Q: What does HSE06 on r2SCAN+rVV10 geometries give for 2H-phase MoS2 (P63/mmc) with 4.17% Nb-for-Mo substitution (dopant concentration 7.7×10²⁰ cm⁻³) (bulk layered crystal, periodic array of neutral dopants, at the undoped r2SCAN+rVV10 lattice, no spin-orbit coupling) (remark: this method missed its lab check)?
A: The optical effective mass of the holes is 0.796 m_e and the unscreened plasma energy is 1.15 eV.

Task: estimate the HSE06 on r2SCAN geometries result for 4H-SiC (P63mc) with B on 2.78% of the Si sites (1.3×10²¹ cm⁻³) (periodic array of neutral dopants, site beside 4 C (hexagonal), at the undoped r2SCAN lattice, site symmetry 3m, no spin-orbit coupling) (remark: this method missed its lab check; another form is close in energy, and other methods may prefer it).
Answer: optical effective mass of the holes 0.957 m_e and unscreened plasma energy 1.39 eV

Task: estimate the HSE06 on r2SCAN geometries result for SiGe:Ga (F-43m, [Ga] = 1.5×10²¹ cm⁻³, 6.25% of the Si sublattice) (ordered alloy, periodic array of neutral dopants, at the undoped r2SCAN lattice, no spin-orbit coupling) (remark: this method missed its lab check).
Answer: optical effective mass of the holes 0.343 m_e and unscreened plasma energy 2.43 eV

Task: estimate the LAK on r2SCAN geometries result for SiGe (F-43m) with In on 3.12% of the Si sites (7.3×10²⁰ cm⁻³) (ordered alloy, periodic array of neutral dopants, at the undoped r2SCAN lattice, no spin-orbit coupling) (remark: the same calculation in HSE06 missed its lab check).
Answer: optical effective mass of the holes 0.347 m_e and unscreened plasma energy 1.71 eV

Q: What does HSE06 on r2SCAN geometries give for SiGe (F-43m) with In on 3.7% of the Ge sites (8.7×10²⁰ cm⁻³) (ordered alloy, periodic array of neutral dopants, at the undoped r2SCAN lattice, no spin-orbit coupling) (remark: this method missed its lab check)?
A: The optical effective mass of the holes is 0.330 m_e and the unscreened plasma energy is 1.91 eV.

Task: estimate the HSE06 on r2SCAN geometries result for 3C-SiC (F-43m) containing 3.0×10²¹ cm⁻³ of substitutional Al_Si (6.25% of the Si sublattice) (periodic array of neutral dopants, at the undoped r2SCAN lattice, no spin-orbit coupling) (remark: this method missed its lab check).
Answer: optical effective mass of the holes 0.728 m_e and unscreened plasma energy 2.39 eV

Q: What does HSE06 on r2SCAN geometries give for 3C-SiC (F-43m) with B on 3.12% of the Si sites (1.5×10²¹ cm⁻³) (periodic array of neutral dopants, at the undoped r2SCAN lattice, no spin-orbit coupling) (remark: this method missed its lab check)?
A: The optical effective mass of the holes is 0.677 m_e and the unscreened plasma energy is 1.75 eV.

Task: estimate the r2SCAN on r2SCAN+rVV10 geometries result for 2H-MoSe2 (space group P63/mmc) doped with 2.0×10²¹ cm⁻³ tantalum occupying 12.5% of the molybdenum sites (bulk layered crystal, periodic array of neutral dopants, at the undoped r2SCAN+rVV10 lattice, no spin-orbit coupling) (remark: the same calculation in HSE06 missed its lab check; the sampled k-points may miss some valleys).
Answer: optical effective mass of the holes 1.03 m_e and unscreened plasma energy 1.64 eV

Task: estimate the HSE06 on r2SCAN+rVV10 geometries result for 2H-phase MoSe2 (P63/mmc) with 4.17% Nb-for-Mo substitution (dopant concentration 6.7×10²⁰ cm⁻³) (bulk layered crystal, periodic array of neutral dopants, at the undoped r2SCAN+rVV10 lattice, no spin-orbit coupling) (remark: this method missed its lab check; the sampled k-points may miss some valleys).
Answer: optical effective mass of the holes 0.922 m_e and unscreened plasma energy 1.00 eV

Q: What does TASK on r2SCAN geometries give for the F-43m SiGe host with boron incorporated at 3.12% of the silicon lattice positions (7.3×10²⁰ cm⁻³) (ordered alloy, periodic array of neutral dopants, at the undoped r2SCAN lattice, no spin-orbit coupling) (remark: the same calculation in HSE06 missed its lab check)?
A: The optical effective mass of the holes is 0.293 m_e and the unscreened plasma energy is 1.86 eV.

Task: estimate the LAK on r2SCAN geometries result for heavily boron-doped 4H-SiC (P6_3mc) with 0.781% silicon-site substitution (3.8×10²⁰ cm⁻³) (periodic array of neutral dopants, site beside 4 C (hexagonal), at the undoped r2SCAN lattice, site symmetry 3m, no spin-orbit coupling) (remark: the same calculation in HSE06 missed its lab check; another form is close in energy, and other methods may prefer it).
Answer: optical effective mass of the holes 1.15 m_e and unscreened plasma energy 0.672 eV

Q: What does LAK on r2SCAN+rVV10 geometries give for 2H-WSe2 (P63/mmc) with As on 1% of the Se sites (3.2×10²⁰ cm⁻³) (bulk layered crystal, periodic array of neutral dopants, at the undoped r2SCAN+rVV10 lattice, no spin-orbit coupling) (remark: the same calculation in HSE06 missed its lab check; the sampled k-points may miss some valleys)?
A: The optical effective mass of the holes is 0.864 m_e and the unscreened plasma energy is 0.717 eV.

Task: estimate the r2SCAN on r2SCAN+rVV10 geometries result for 2H-WS2 (P63/mmc) with V on 2% of the W sites (3.7×10²⁰ cm⁻³) (bulk layered crystal, periodic array of neutral dopants, at the undoped r2SCAN+rVV10 lattice, no spin-orbit coupling) (remark: the same calculation in HSE06 missed its lab check).
Answer: optical effective mass of the holes 0.732 m_e and unscreened plasma energy 0.832 eV

Task: estimate the TASK on r2SCAN+rVV10 geometries result for 2H-phase WSe2 (P63/mmc) with 2.08% As-for-Se substitution (dopant concentration 6.7×10²⁰ cm⁻³) (bulk layered crystal, periodic array of neutral dopants, at the undoped r2SCAN+rVV10 lattice, no spin-orbit coupling) (remark: the same calculation in HSE06 missed its lab check; the sampled k-points may miss some valleys).
Answer: optical effective mass of the holes 0.843 m_e and unscreened plasma energy 1.05 eV

Task: estimate the TASK on r2SCAN+rVV10 geometries result for 2H-MoTe2 (P63/mmc) with Nb on 12.5% of the Mo sites (1.6×10²¹ cm⁻³) (bulk layered crystal, periodic array of neutral dopants, at the undoped r2SCAN+rVV10 lattice, no spin-orbit coupling) (remark: the same calculation in HSE06 missed its lab check; the band is ill-defined at some k-points; the mass is rough, as the band is strongly mixed; the sampled k-points may miss some valleys).
Answer: optical effective mass of the holes 1.39 m_e and unscreened plasma energy 1.27 eV

Task: estimate the r2SCAN result for 3C-SiC (space group F-43m) with 0.926% of the Si atoms replaced by Ga (4.5×10²⁰ cm⁻³) (periodic array of neutral dopants, at the undoped r2SCAN lattice, no spin-orbit coupling) (remark: the same calculation in HSE06 missed its lab check).
Answer: optical effective mass of the holes 0.753 m_e and unscreened plasma energy 0.905 eV

Task: estimate the HSE06 on r2SCAN geometries result for 3C-SiC (F-43m) containing 3.0×10²¹ cm⁻³ of substitutional B_C (6.25% of the C sublattice) (periodic array of neutral dopants, at the undoped r2SCAN lattice, no spin-orbit coupling) (remark: this method missed its lab check; the mass is rough, as the band is strongly mixed).
Answer: optical effective mass of the holes 0.682 m_e and unscreened plasma energy 2.47 eV

Task: estimate the r2SCAN result for Ga-doped Si (Fd-3m, 9.2×10²⁰ cm⁻³, 1.85 at.% substitutional Ga) (periodic array of neutral dopants, at the undoped r2SCAN lattice, no spin-orbit coupling) (remark: the same calculation in HSE06 missed its lab check).
Answer: optical effective mass of the holes 0.375 m_e and unscreened plasma energy 1.84 eV

Task: estimate the r2SCAN result for gallium-doped Si3Ge (P-4m2) containing 2.5×10²⁰ cm⁻³ of substitutional Ga_Ge (2.08% of that sublattice) (ordered alloy, periodic array of neutral dopants, at the undoped r2SCAN lattice, no spin-orbit coupling) (remark: the same calculation in HSE06 missed its lab check).
Answer: optical effective mass of the holes 0.322 m_e and unscreened plasma energy 1.04 eV

Task: estimate the TASK on r2SCAN+rVV10 geometries result for 2H-phase MoSe2 (P63/mmc) with 1.56% P-for-Se substitution (dopant concentration 5.0×10²⁰ cm⁻³) (bulk layered crystal, periodic array of neutral dopants, at the undoped r2SCAN+rVV10 lattice, no spin-orbit coupling) (remark: the same calculation in HSE06 missed its lab check; the mass is rough, as the band is strongly mixed; the sampled k-points may miss some valleys).
Answer: optical effective mass of the holes 1.13 m_e and unscreened plasma energy 0.783 eV

Task: estimate the r2SCAN result for 3C-SiC (space group F-43m) with 0.926% of the Si atoms replaced by B (4.5×10²⁰ cm⁻³) (periodic array of neutral dopants, at the undoped r2SCAN lattice, no spin-orbit coupling) (remark: the same calculation in HSE06 missed its lab check).
Answer: optical effective mass of the holes 0.705 m_e and unscreened plasma energy 0.936 eV

Q: What does LAK on r2SCAN+rVV10 geometries give for 2H-phase WS2 (P63/mmc) with 4.17% Ta-for-W substitution (dopant concentration 7.7×10²⁰ cm⁻³) (bulk layered crystal, periodic array of neutral dopants, at the undoped r2SCAN+rVV10 lattice, no spin-orbit coupling) (remark: the same calculation in HSE06 missed its lab check)?
A: The optical effective mass of the holes is 0.793 m_e and the unscreened plasma energy is 1.15 eV.

Task: estimate the LAK on r2SCAN+rVV10 geometries result for 2H-phase MoS2 (P63/mmc) with 1% As-for-S substitution (dopant concentration 3.7×10²⁰ cm⁻³) (bulk layered crystal, periodic array of neutral dopants, at the undoped r2SCAN+rVV10 lattice, no spin-orbit coupling) (remark: the same calculation in HSE06 missed its lab check).
Answer: optical effective mass of the holes 0.802 m_e and unscreened plasma energy 0.796 eV

Task: estimate the r2SCAN result for boron-doped Si3Ge (P-4m2) containing 3.8×10²⁰ cm⁻³ of substitutional B_Ge (3.12% of that sublattice) (ordered alloy, periodic array of neutral dopants, at the undoped r2SCAN lattice, no spin-orbit coupling) (remark: the same calculation in HSE06 missed its lab check).
Answer: optical effective mass of the holes 0.326 m_e and unscreened plasma energy 1.26 eV

Task: estimate the r2SCAN on r2SCAN+rVV10 geometries result for 2H-WSe2 (P63/mmc) with Nb on 12.5% of the W sites (2.0×10²¹ cm⁻³) (bulk layered crystal, periodic array of neutral dopants, at the undoped r2SCAN+rVV10 lattice, no spin-orbit coupling) (remark: the same calculation in HSE06 missed its lab check; the sampled k-points may miss some valleys).
Answer: optical effective mass of the holes 0.949 m_e and unscreened plasma energy 1.71 eV

Task: estimate the HSE06 on r2SCAN+rVV10 geometries result for 2H-MoSe2 (space group P63/mmc) doped with 2.0×10²¹ cm⁻³ niobium occupying 12.5% of the molybdenum sites (bulk layered crystal, periodic array of neutral dopants, at the undoped r2SCAN+rVV10 lattice, no spin-orbit coupling) (remark: this method missed its lab check; the sampled k-points may miss some valleys).
Answer: optical effective mass of the holes 0.931 m_e and unscreened plasma energy 1.73 eV

Task: estimate the r2SCAN result for the F-43m SiGe host with boron incorporated at 1.56% of the silicon lattice positions (3.7×10²⁰ cm⁻³) (ordered alloy, periodic array of neutral dopants, at the undoped r2SCAN lattice, no spin-orbit coupling) (remark: the same calculation in HSE06 missed its lab check).
Answer: optical effective mass of the holes 0.299 m_e and unscreened plasma energy 1.30 eV

Task: estimate the LAK on r2SCAN geometries result for Si3Ge (P-4m2) with In on 0.694% of the Si sites (2.5×10²⁰ cm⁻³) (ordered alloy, periodic array of neutral dopants, site beside 2 Si and 2 Ge, at the undoped r2SCAN lattice, site symmetry mm2, no spin-orbit coupling) (remark: the same calculation in HSE06 missed its lab check; another form is close in energy, and other methods may prefer it).
Answer: optical effective mass of the holes 0.359 m_e and unscreened plasma energy 0.982 eV

Task: estimate the LAK on r2SCAN geometries result for substitutional Si_(1−x)Tl_x (Fd-3m, x = 3.12%, [Tl] = 1.5×10²¹ cm⁻³) (periodic array of neutral dopants, at the undoped r2SCAN lattice, no spin-orbit coupling) (remark: the same calculation in HSE06 missed its lab check; the mass is rough, as the band is strongly mixed).
Answer: optical effective mass of the holes 0.414 m_e and unscreened plasma energy 2.27 eV

Q: What does r2SCAN give for SiGe (F-43m) with B on 3.7% of the Ge sites (8.7×10²⁰ cm⁻³) (ordered alloy, periodic array of neutral dopants, at the undoped r2SCAN lattice, no spin-orbit coupling) (remark: the same calculation in HSE06 missed its lab check)?
A: The optical effective mass of the holes is 0.328 m_e and the unscreened plasma energy is 1.91 eV.

Q: What does TASK on r2SCAN geometries give for Si (Fd-3m) with Ga on 1.56% of the Si sites (7.7×10²⁰ cm⁻³) (periodic array of neutral dopants, at the undoped r2SCAN lattice, no spin-orbit coupling) (remark: the same calculation in HSE06 missed its lab check)?
A: The optical effective mass of the holes is 0.334 m_e and the unscreened plasma energy is 1.79 eV.